First-principles data

formula & space group & system & functional & remark & result \\
\hline
Al7BN8 & Cm, #8 & Mg interstitial defect (Mg(i)), atomically ordered alloy & DD-RSH-CAM & a lower state may be missing; the carriers may be the host's own; a further charge may be stable; this method missed its lab check & maximum stable charge state, q_max 2 e \\
zinc-blende BP & F-43m, #216 & Mg interstitial defect (Mg(i)) & r2SCAN with HSE06 band edges & a lower state may be missing; a further charge may be stable & maximum stable charge state, q_max 2 e; lowest thermodynamically stable charge state 0.00 e \\
α-Ga2O3 & R-3c, #167 & Mn dopant on a Ga site (MnGa) & DD-RSH-CAM & the carriers may be the host's own; a charge may not be stable; this method missed its lab check & maximum stable charge state, q_max 4 e \\
monoclinic ZrO2 & P21/c, #14 & Ag interstitial defect (Ag(i)) & HSE06 & a further charge may be stable; a lower state may be missing; this method missed its lab check & maximum stable charge state, q_max 3 e; lowest thermodynamically stable charge state -1 e \\
diamond-cubic Ge & Fd-3m & interstitial Fe & DD-RSH-CAM & a lower state may be missing; a charge may not be stable; a further charge may be stable; this method missed its lab check & maximum stable charge state, q_max 2 e \\
2H-MoSe2 & - & Cr dopant on a Mo site (CrMo) & r2SCAN+rVV10 with HSE06 band edges & a lower state may be missing; this method missed its lab check & maximum stable charge state, q_max 0.00 e \\
4H-SiC & - & Na dopant on a Si site (NaSi), Wyckoff 2a site, 4-fold coordinated by C, mean neighbour distance 1.88 Å & HSE06 & - & maximum stable charge state, q_max 1 e; lowest thermodynamically stable charge state -3 e \\
copper oxide (Cu2O) & Pn-3m, #224 & Fe dopant on a Cu site (FeCu) & r2SCAN with HSE06 band edges & a further charge may be stable; this method missed its lab check & maximum stable charge state, q_max 1 e; lowest thermodynamically stable charge state 0.00 e \\
wurtzite CdSe & P63mc & interstitial Ni & DD-RSH-CAM & a lower state may be missing; a further charge may be stable; this method missed its lab check & maximum stable charge state, q_max 2 e; lowest thermodynamically stable charge state 0.00 e \\
zinc-blende GaSb & - & Si dopant on a Ga site (SiGa) & r2SCAN+rVV10 with HSE06 band edges & this method missed its lab check & maximum stable charge state, q_max 1 e; lowest thermodynamically stable charge state 0.00 e \\
3R-MoS2 & - & Fe interstitial defect (Fe(i)) & DD-RSH-CAM & a lower state may be missing; a further charge may be stable; this method missed its lab check & maximum stable charge state, q_max 2 e; lowest thermodynamically stable charge state 0.00 e \\
zinc-blende GeSi & - & Er dopant on a Si site (ErSi) & DD-RSH-CAM & this method missed its lab check & maximum stable charge state, q_max 1 e; lowest thermodynamically stable charge state -1 e \\
cubic perovskite SrTiO3 & - & Co dopant on a Ti site (CoTi) & r2SCAN with HSE06 band edges & this method missed its lab check & maximum stable charge state, q_max 2 e \\
wurtzite CdS & - & Na interstitial defect (Na(i)) & DD-RSH-CAM & a lower state may be missing; this method missed its lab check & maximum stable charge state, q_max 1 e; lowest thermodynamically stable charge state 0.00 e \\
GeSi3 & P-4m2 & P on Si's site, an ordered alloy, on the 1c site with 4 Si neighbours at a mean 2.36 Å & r2SCAN with HSE06 band edges & a further charge may be stable; this method missed its lab check & maximum stable charge state, q_max 1 e; lowest thermodynamically stable charge state 0.00 e \\
tetragonal SnO & - & F interstitial defect (F(i)) & DD-RSH-CAM & a lower state may be missing; this method missed its lab check & maximum stable charge state, q_max 1 e; lowest thermodynamically stable charge state -1 e \\